| Compound | Symmetry | System | Method | Result |
|---|---|---|---|---|
| Ti6C3S2 | C2/m | -2% biaxial strain in the (100) plane | DFT-r2SCAN | lattice parameter a 5.547 Å; lattice constant b 9.305 Å; cell parameter along the c axis 5.753 Å; D_calc 4.549 g/cc; average nearest-neighbor distance 2.152 Å; distance from carbon to the closest atom in its first coordination shell 2.093 Å |
| LaCoGa₆ | P4/mmm, No. 123 | - | BEEF-vdW | elastic modulus C33 126.8 GPa; elastic modulus C44 38.08 GPa; νH 0.277; isotropic aggregate VP 4.357 km s⁻¹; polycrystalline shear wave velocity 2.421 km s⁻¹; ΘD (elastic) 302.5 K |
| SrSn₂Se₃ | Immm, No. 71 | uniaxially strained by +1.2% along [010] | mBJ | calculated lowest direct bandgap 1.118 eV |
| CoCu | P3̄m1, No. 164 | 10 GPa | rSCAN | average DOS within approximately ±0.2 eV of the Fermi level 0.545 states/eV per atom; spin polarisation in the vicinity of the Fermi level -54.34 %; maximum local spin moment 1.908 μ_B |